First-principles data

tetragonal dimolybdenum nitride (I4₁/amd), random vacancies on the Mo sublattice, Mo-site fraction 18%, overall site fraction 12.0/100; DFT-PBEsol (remark: the perfect host distorts too; even the perfect host changes shape in PBEsol, so it may not keep this structure); typical nearest-neighbor distance d(N–N) 2.78 Å; typical distance d(N–Mo) to the closest Mo atom 2.03 Å; typical nearest-neighbor distance d(Mo–Mo) 2.72 Å
amorphous Si₃N₄ with surface densities of 4.3 NH₂ and 4.3 NH per nm², reaction Mo(CO)6 → MoC6O6(NH2)* (in which the surface's Si-N bond parts, with what it took from the surface in brackets) at a full inhibitor layer of acetic acid (bound by AcOH + NH2* → C2H3O2* + NH3; 4.3 per nm²), 1.16 nm² surface unit cell; HSE06-D3(BJ)//r²SCAN+rVV10 (remark: not checked against measurements; its edge-sharing tetrahedra may be unusually reactive; one patch of a glass that a learned potential made; the slab has a lower form); E_TS relative to the separated reactants 1.05 eV; E_a from the adsorbed state 1.69 eV; ΔE_TS = E_TS(with inhibitor) − E_TS(without inhibitor), best site on each surface 0.17 eV; reaction energy to the adsorbed products, relative to the separated reactants -0.57 eV
zinc-blende Si₀.₅Ge₀.₅ (F-43m), (Fᵢ–V_{Ge}) defect complex, an ordered alloy, charge -1, spin 1, about Cs symmetry, nucleus: F with 1 Si at 1.63 Å, part of the defect, 2.84 Å from the atom with the most spin; r²SCAN on HSE06 geometries (remark: rough, as it's sensitive to the k-mesh; in a test radical the isotropic part was over 25% off the all-electron value); ¹⁹F isotropic hfc constant 24.9 MHz; anisotropic ¹⁹F hyperfine constant b (A∥ = a + 2b) -5.21 MHz
low-density a-InGaZnO₄ model with ρ = 5.53 g·cm⁻³, O atom (bonded to 2 In, 1 Ga and 1 Zn; 3.73 Å from the defect) (the higher in coupling of 2 such) at interstitial H (charge +1; as a hydroxyl; nearest metals Zn at 2.3 Å, Zn at 2.4 Å, In at 2.5 Å, Ga at 2.7 Å and Ga at 3.4 Å); LAK on r²SCAN geometries (remark: such values missed their lab check; a learned potential made the glass); ¹⁷O quadrupolar coupling constant C_Q 3.64 MHz
polar Pca2₁ phase of ZrO₂ with 9.38 cat.% Pb and compensating vacancies on 4.69% of O sites, 0 GPa, Zr₂₉Pb₃O₆₁ quasirandom supercell, single configuration; DFT (LDA) (remark: not checked against measurements); a-axis lattice parameter 5.256 Å; unit-cell parameter b 5.007 Å; unit-cell edge c 5.094 Å
gas-phase dissociative electron attachment e⁻ + Si(NMe2)(OH) → Si(OH) + NMe2⁻; ωB97M-V//ωB97X-D3(BJ) (remark: not checked against measurements); thermochemical threshold at 0 K 3.58 eV
single Bi atom adsorbed on a suspended 2H-MoS₂ monolayer; rev-vdW-DF2 (remark: not checked against measurements); binding energy of the free neutral atom to the sheet (positive if bound) 0.42 eV
monoclinic HfO2 (P21/c), Sn on Hf's site next to interstitial F, charge -1, atom: O with 2 Hf at 2.04 to 2.05 Å and 1 Sn at 2.15 Å, 2.2 Å from the defect; PBEsol ΔSCF on r²SCAN geometries (remark: such values missed their lab check); O 1s binding energy shift with respect to the corresponding site in the pristine bulk -0.35 eV; O 1s core-level binding energy shift relative to the average over O sites in the perfect crystal -0.59 eV
Si₀.₇₅Ge₀.₂₅(001)/SiO₂ heterostructure with the Si₀.₇₅Ge₀.₂₅ epitaxially strained to Si, Si atom (bonded to 3 O at 1.61 to 1.64 Å and 1 Si at 2.41 Å; 1.2 Å from the defect's centre; 3.3 Å into the amorphous SiO2 from the interface) at an O vacancy (charge 0; 2.7 Å into the amorphous SiO2 from the interface) in a stack; HSE06 ΔSCF (remark: atoms' shifts narrowly missed their lab check; one small model of the interface; the alloy is an ordered stand-in; the frozen core made Si's shifts 12% too large in test molecules; includes this model's interface dipole); ΔE_B(Si 2p) with respect to the mean E_B inside the Si₀.₇₅Ge₀.₂₅ without the defect 3.13 eV
bare Ru(0001), reaction Hf(NMe2)4 → C8H23HfN4* + H* (by C-H scission; Hf(NMe2)4 = tetrakis(dimethylamido)hafnium) at a full inhibitor layer of methoxytrimethylsilane (bound by SiMe3(OMe) → SiC4H11O* + ½ H2; 2.5 per nm²), less one molecule per cell,, 1.57 nm² cell; r²SCAN+rVV10 (remark: not checked against measurements; a higher saddle may lie on the way; an unconfirmed saddle; the inhibitors move aside, over an unknown barrier); E_TS relative to the separated reactants -1.37 eV; E_a from the adsorbed state 0.30 eV; ΔE_TS = E_TS(with inhibitor) − E_TS(without inhibitor), best site on each surface 2.21 eV
GaN(0001) with a mixed termination of 75% Ga–OH and 25% Ga–H₂O, after F replaces 8.6 × 10¹⁴ OH per cm², reaction OH(surface) + 1/2 F2(g) → F(surface) + 1/2 O2(g) + 1/2 H2(g), surface unit cell of 1.05 nm²; rev-vdW-DF2//r²SCAN+rVV10 (remark: not checked against measurements; the polar slab has an unscreened field; the starting surface has a lower form); mean energy of reaction for building up this coverage from zero -0.46 eV
aqueous-phase conversion of [Ga(C₃H₂O₄)(H₂O)₄]⁺ to [Ga(C₃H₂O₄)(OH)(H₂O)₃] with release of H⁺, ligand, in any protonation state: malonate; PBE0-D3(BJ)/SMD//B3LYP-D4 with no outer waters and a literature proton hydration energy (remark: the same calculation in ωB97M-V/SMD missed its lab check; the method's mean absolute error on like measurements is 4.1 log units); −log₁₀ K_a (T = 25 °C) 1.8
oxygen vacancy with 2 incorporated fluorine atoms near the interface of amorphous HfO₂ on amorphous InGa₃Zn₂O₈, distance from interface 1 into the amorphous HfO₂: 2.0 Å; DFT-HSE06 (remark: one site in one model; this method missed its lab check); isotropic HFCC (17O) of the atom with the largest spin population, charge state +1 -48.1 MHz
O vacancy in the vicinity of the a-In₃GaZn₂O₈/a-HfO₂ interface, distance from interface 1 into the amorphous In₃GaZn₂O₈: 6.4 Å; DFT-r2SCAN (remark: one site in one model; one charge is only metastable; the glass itself may hold the carrier; a lower structure may be missing; the same calculation in HSE06 missed its lab check); E_t − E_v (+2/0), a-In₃GaZn₂O₈ 1.85 eV
CH₃N* → CH₃* + N* on the Si-terminated tetragonal WSi₂(112) surface; rev-vdW-DF2 (remark: not checked against measurements); reaction energy with each species adsorbed separately -0.79 eV
methylated a-SiO₂ (SiOCH model) with 2.8 Si-CH₃ and 1.4 OH per nm², reaction OH* + CF3COOH → O2CCF3* + H2O, lateral cell area 1.45 nm², under 10 Pa of gas; transition-state theory on rev-vdW-DF2//r²SCAN+rVV10 (remark: this method missed its lab check on sticking probabilities; one patch of a glass that a learned potential made; the slab may have a lower form); k_B T² d ln k/dT for the reaction from the adsorbed state at 250 °C 1.05 eV; base-10 logarithm of the unimolecular rate constant from the adsorbed state in s⁻¹ at 250 °C 2.1; log10 of the backward rate constant (s⁻¹) at 250 °C 5.2; log10 of the reactive sticking coefficient at 250 °C -9.1